Calculated properties

Q: What does r2SCAN+rVV10 give for Cu7Ni2Te12 (P-31m, trigonal)?
A: The shear modulus is 9 GPa and the Young's modulus is 26 GPa.

Task: estimate the DFT-r2SCAN result for Tm2BeB3C2 (Amm2, orthorhombic) (remark: 4f levels left out).
Answer: calculated band gap 0.0 eV

Task: estimate the DFT-r2SCAN result for MgTiO2F2 (Cmmm, orthorhombic).
Answer: density 3.67 g/cm³, energy above competing phases 104 meV/atom and cohesive energy 5.78 eV/atom

Q: What does DFT-PBEsol give for Zr4SiP3 (P-6m2, hexagonal)?
A: The density is 5.46 g/cm³, the energy above competing phases is 95 meV/atom and the states at Fermi level is 0.59 per eV per atom.

Task: estimate the r2SCAN+U result for a (0001) slab of PbBiFeTiO6 (R3, rhombohedral) (remark: may be polar).
Answer: surface energy 0.9 J/m²

Task: estimate the r2SCAN+rVV10 result for bismuth dioxide (C2/c, monoclinic).
Answer: density 9.54 g/cm³, energy above competing phases -13 meV/atom and cohesive energy 3.92 eV/atom

Task: estimate the DFT-HSE06 result for GaCrVO4Cl (C2/m, monoclinic) (temperature: 300).
Answer: share of the heat-carrying phonons' scattering that is by four-phonon collisions at 300 K by the Boltzmann equation in HSE06 5.0 % and free path beyond which half of the heat is carried at 300 K by the Boltzmann equation in HSE06 48.0 nm

Task: estimate the anisotropic Eliashberg theory in r2SCAN result for SrCu2Ga (R-3m).
Answer: superconducting temperature by anisotropic Eliashberg theory in r2SCAN 0.7 K

Q: What does Boltzmann equation in PET-OMat, on a structure that the potential relaxed and DFT didn't give for La2NiO4 (P4_2/ncm, tetragonal) (temperature: 300)?
A: The share of the lattice thermal conductivity that is tunnelling between modes at 300 K by the Boltzmann equation in a learned potential is 31.33 %, the share of the heat-carrying phonons' scattering that is by four-phonon collisions at 300 K by the Boltzmann equation in a learned potential is 11.3 %, the free path beyond which half of the heat is carried at 300 K by the Boltzmann equation in a learned potential is 5.5 nm, the lattice thermal conductivity along a at 300 K by the Boltzmann equation in a learned potential is 2.04 W/(m K), the lattice thermal conductivity along b at 300 K by the Boltzmann equation in a learned potential is 2.04 W/(m K) and the lattice thermal conductivity along c at 300 K by the Boltzmann equation in a learned potential is 2.10 W/(m K).

Q: What does Boltzmann equation in r2SCAN, with Zn's mass set to 28 give for chalcopyrite ZnSiP2 (I-42d) (temperature: 300, grain: 20, mass of: Zn, mass: 28.0)?
A: The share of the lattice thermal conductivity that is tunnelling between modes at 300 K by the Boltzmann equation in r2SCAN, with one element's mass changed is 0.58 %, the share of the heat-carrying phonons' scattering that is by four-phonon collisions at 300 K by the Boltzmann equation in r2SCAN, with one element's mass changed is 5.9 %, the free path beyond which half of the heat is carried at 300 K by the Boltzmann equation in r2SCAN, with one element's mass changed is 283.0 nm, the lattice thermal conductivity along a at 300 K by the Boltzmann equation in r2SCAN, with one element's mass changed is 48.59 W/(m K), the lattice thermal conductivity along b at 300 K by the Boltzmann equation in r2SCAN, with one element's mass changed is 48.59 W/(m K) and the lattice thermal conductivity along c at 300 K by the Boltzmann equation in r2SCAN, with one element's mass changed is 50.16 W/(m K).

Task: estimate the DFT-r2SCAN result for a (131) slab of TaV2P (Cmcm, orthorhombic).
Answer: work function 4.0 eV

Q: What does DFT-r2SCAN give for ErLuH2O2 (P-4m2, tetragonal)?
A: The formation energy is -2.5 eV per atom.

Q: What does DFT-r2SCAN give for Mg2SiB6 (P6/mmm, hexagonal)?
A: The net magnetic moment is 0.0 μB per atom.

Task: estimate the DFT-r2SCAN result for Re2C (P6_3/mmc, hexagonal).
Answer: formation energy -0.1 eV per atom

Task: estimate the DFT-r2SCAN result for Ti6Be2BC6 (R-3m, rhombohedral).
Answer: phonon-limited resistivity at 300 K along the best direction in r2SCAN 16.23 μΩ cm, ratio of the highest to the lowest resistivity by direction in r2SCAN 1.70, phonon-limited resistivity at 77 K by Ziman's formula in r2SCAN 0.63 μΩ cm, rise of the phonon-limited resistivity with temperature at 300 K in r2SCAN 0.560 % per K, Drude lifetime of the electrons at 300 K in r2SCAN 26.6 fs and plasma energy in r2SCAN 3.13 eV

Task: estimate the r2SCAN+rVV10 result for HgWS2 (R3m, rhombohedral).
Answer: shear modulus 23 GPa and Young's modulus 60 GPa

Task: estimate the DFT-r2SCAN result for Ba2MoO5 (P4mm) (remark: without LO-TO splitting).
Answer: highest zone-center phonon frequency 772 cm⁻¹

Q: What does Boltzmann equation in PET-MAD, on a structure that the potential relaxed and DFT didn't give for Be2PtS3 (P-4m2, tetragonal) (temperature: 300)?
A: The share of the lattice thermal conductivity that is tunnelling between modes at 300 K by the Boltzmann equation in a learned potential is 0.33 %, the share of the heat-carrying phonons' scattering that is by four-phonon collisions at 300 K by the Boltzmann equation in a learned potential is 5.5 %, the free path beyond which half of the heat is carried at 300 K by the Boltzmann equation in a learned potential is 101.5 nm, the lattice thermal conductivity along a at 300 K by the Boltzmann equation in a learned potential is 52.50 W/(m K), the lattice thermal conductivity along b at 300 K by the Boltzmann equation in a learned potential is 52.50 W/(m K) and the lattice thermal conductivity along c at 300 K by the Boltzmann equation in a learned potential is 9.68 W/(m K).

Q: What does DFT-r2SCAN give for YW4C4 (I4/m)?
A: The formation energy is -0.2 eV per atom.

Task: estimate the DFT-r2SCAN result for a (10-12) slab of YNbB4 (P6/mmm, hexagonal).
Answer: surface energy 2.5 J/m²

Q: What does DFT-PBEsol give for LiMg4Cu4Ge4 (P-43m, cubic) (wavelength: 633, thickness: 10)?
A: The contrast of the reflectance between polarisations at 633 nm is 0 points.

Task: estimate the derived from AMSET without the carriers' screening of phonons (r2SCAN's bands fitted to HSE06's, with spin-orbit coupling), and from the phonons' Boltzmann equation (r2SCAN+rVV10) result for Au3InO6 (R-3m, rhombohedral) (temperature: 300).
Answer: peak figure of merit with electrons at 900 K for the lattice scaled from 300 K 0.11

Q: What does DFT-r2SCAN give for a (411) slab of Mo4RuSi3 (I4/mcm, tetragonal)?
A: The work function is 4.5 eV.

Task: estimate the DFT-r2SCAN result for a (311) slab of double perovskite Ba2ScSbO6.
Answer: surface energy 1.4 J/m²

Task: estimate the r2SCAN+rVV10 result for KSe3 (C2, monoclinic).
Answer: density 3.77 g/cm³, energy above competing phases 67 meV/atom and cohesive energy 2.80 eV/atom

In the lab, GeTe (R3m) shows a formation enthalpy of -32.64 kJ/mol, or -0.16912 eV/atom (298 K).
Task: estimate the DFT-r2SCAN result for germanium telluride (P2_13, cubic).
Answer: formation energy 0.0 eV per atom

Task: estimate the DFT-HSE06 result for Ta2Fe3AlSb (R3m, rhombohedral).
Answer: calculated band gap 1.3 eV

Task: estimate the DFT-r2SCAN result for Sr2ZnSbO6 (Fm-3m, cubic).
Answer: spin polarisation of the current, negative for the minority spin -99 %, lowest plasma frequency of any direction 2.46 eV, highest plasma frequency of any direction 2.46 eV, resistivity times mean free path 21.6 10⁻¹⁶ Ω m², resistivity times mean free path, along the best axis 21.6 10⁻¹⁶ Ω m² and resistivity times mean free path, along the worst axis 21.6 10⁻¹⁶ Ω m²

Task: estimate the DFT-r2SCAN result for Zr5S8 (R-3m).
Answer: net magnetic moment 0.0 μB per atom

Q: What does r2SCAN+rVV10 give for CsLiBe2I3Br3 (P1, triclinic)?
A: The density is 4.07 g/cm³ and the cohesive energy is 3.15 eV/atom.

Task: estimate the DFT-r2SCAN result for lithium zirconium nitride (P-3m1, trigonal).
Answer: density 4.37 g/cm³, energy above competing phases -114 meV/atom and cohesive energy 5.00 eV/atom

Q: What does r2SCAN+U give for Tl4Ni3PdO14 (R-3m, rhombohedral)?
A: The bulk modulus is 202 GPa.